DFT results

a bilayer of GaSe-type Ga2SSe (S-Ga-Ga-Se from the bottom) on GaSe with its upper layer shifted 5/6 of the cell's long diagonal from AbbA AccA stacking (sites lettered from the bottom, anions in capitals, strained to a common lattice, AbbA BaaB is at 1/3) was studied in r2SCAN+rVV10 (remark: not checked against measurements), where its relative energy with respect to AbbA BaaB stacking equals 42.83 meV per unit cell, its vertical separation between the closest atomic planes of neighboring layers equals 3.620 Å and its potential step (top vacuum minus bottom vacuum) equals 228.6 mV. Within r2SCAN+rVV10, a bilayer of GaSe-type GaInS2 (S-In-Ga-S from the bottom) on GaSe midway between AbbA BaaB and AbbA CbbC stacking (sites lettered from the bottom, anions in capitals, strained to a common lattice) (remark: not checked against measurements) is found to have a relative energy with respect to AbbA BaaB stacking of 15.57 meV per unit cell, a vertical separation between the closest atomic planes of neighboring layers of 3.308 Å and a potential step (top vacuum minus bottom vacuum) of 333.8 mV.